First-principles data

With r2SCAN+rVV10, we obtain for chalcopyrite zinc silicon diphosphide [I4̄2d] a density of 3.44 g/cm³, an energy above competing phases of -161 meV/atom and a cohesive energy of 3.79 eV/atom. Experimentally, ZnSiP2 (I-42d) has a density of 3.35 g/cm³ (chalcopyrite, pycnometric).

Calculations on C15 ScAl₂ [Fd3̄m] with r2SCAN meta-GGA yield a density of 3.05 g/cm³, an energy above competing phases of -54 meV/atom, a cohesive energy of 4.27 eV/atom and a states at Fermi level of 0.56 per eV per atom. In the lab, it shows a density of 3.017 g/cm³ (X-ray density).

Calculations on Li₅Ba [P6/mmm] with r2SCAN meta-GGA yield a density of 1.59 g/cm³ and a cohesive energy of 1.64 eV/atom.

Calculations on RhZn₂ [P4/mmm] with r2SCAN meta-GGA yield a density of 7.88 g/cm³, an energy above competing phases of 77 meV/atom, a cohesive energy of 3.15 eV/atom and a states at Fermi level of 0.26 per eV per atom.

With r2SCAN meta-GGA, we obtain for Bi₂Hg₃Se₂Cl₈ [C2/m] a density of 5.73 g/cm³, an energy above competing phases of -23 meV/atom and a cohesive energy of 2.33 eV/atom.

With r2SCAN meta-GGA, we obtain for HfTe [P-6m2] a density of 10.84 g/cm³, an energy above competing phases of 42 meV/atom, a cohesive energy of 5.08 eV/atom and a states at Fermi level of 0.09 per eV per atom.

Calculations on Sc₃AlO [P6₃/mmc] with r2SCAN+rVV10 yield a density of 3.52 g/cm³, an energy above competing phases of -40 meV/atom and a cohesive energy of 5.44 eV/atom.

With rev-vdW-DF2, we obtain for InIBr2Cl2 [C2/m] a density of 4.09 g/cm³ and an energy above competing phases of 71 meV/atom.

Calculations on spinel Y2CdS4 [Fd-3m] with r2SCAN meta-GGA yield a density of 3.90 g/cm³, an energy above competing phases of -2 meV/atom and a cohesive energy of 4.97 eV/atom. When it is measured, the density is 3.94 g/cm³ (spinel, calculated from X-ray cell).

Calculations on Ba₉H₄F₁₄ [I4mm] with r2SCAN meta-GGA yield a density of 4.62 g/cm³, an energy above competing phases of 9 meV/atom and a cohesive energy of 4.87 eV/atom.

With r2SCAN+rVV10, we obtain for Ta₃O₇F [Cmmm] a density of 7.21 g/cm³ and a cohesive energy of 7.28 eV/atom.

Calculations on dicalcium stannide [P6₃/mmc] with r2SCAN+rVV10 yield a density of 3.72 g/cm³, an energy above competing phases of 11 meV/atom, a cohesive energy of 3.40 eV/atom and a states at Fermi level of 0.09 per eV per atom. Experimentally, Ca2Sn (Pnma) has a density of 3.47 g/cm³ (single crystal, 273 K).

With r2SCAN meta-GGA, we obtain for Mo2GaAlB2 [Amm2] a density of 7.44 g/cm³, an energy above competing phases of 14 meV/atom, a cohesive energy of 5.42 eV/atom and a states at Fermi level of 0.22 per eV per atom.

Calculations on ScFeC2 [P4/nmm] with r2SCAN meta-GGA yield a density of 5.00 g/cm³, an energy above competing phases of 37 meV/atom, a cohesive energy of 6.27 eV/atom and a states at Fermi level of 0.27 per eV per atom.

With DFT (PBE), we obtain for orthorhombic TiNiSi [Pnma] a density of 5.64 g/cm³, an energy above competing phases of -83 meV/atom, a cohesive energy of 5.72 eV/atom and a states at Fermi level of 0.15 per eV per atom.

Calculations on CaBeC [P4/nmm] with r2SCAN meta-GGA yield a density of 2.34 g/cm³, a cohesive energy of 4.61 eV/atom and a states at Fermi level of 0.264 per eV per atom.